CH₂OH/Ir(211) precovered with hfac at a density of 1.6 nm⁻², 1.82 nm² cell, hfac: hexafluoroacetylacetonate by optB88-vdW//rev-vdW-DF2 (remark: the same calculation in rev-vdW-DF2 missed its lab check on clean surfaces) → E_form (ref. CH₄(g), H₂O(g), H₂(g)) -0.09 eV
cyclo-CCH₂CH₂CHCHCH₂CHCH adsorbed on Rh(100) by rev-vdW-DF2 (remark: this method missed its lab check) → E_f (vs. CH₄(g), H₂(g)) 5.91 eV
Ti(HCl)CpNCl2 adsorbed on N/Ti-terminated TiN(100) by r2SCAN+rVV10//rev-vdW-DF2 (remark: the same calculation in rev-vdW-DF2 missed its lab check; some starts fell apart, so it may be short-lived) → formation energy relative to Ti(s), CH₄(g), HCl(g), NH₃(g) and H₂(g) -0.03 eV
Si on Al's site near the interface of Al2O3 on Si(001), 2.5 Å into the amorphous Al2O3 from interface 2, the lower (001) face of Si against Al2O3, at a site bonded to 4 O, Fermi level at the VBM of Si, against Si and fcc Al by HISS (remark: one site in one model; includes a wider rearrangement of the stack; a hybrid's energy for a metal is a doubtful reference; not checked against measurements) → defect formation energy E_f for q = +1 0.36 eV